Q: What does r²SCAN+rVV10 give for AsH3 adsorbed on Cl-terminated Ge(100)-(2×1) with one Cl per dimer atom (coverage 0.78 × 10¹⁴ cm⁻², molecular state)?
A: The shortest nonbonded distance from adsorbate As to surface Cl is 3.61 Å and the largest change in As-H bond length on adsorption is -0.001 Å.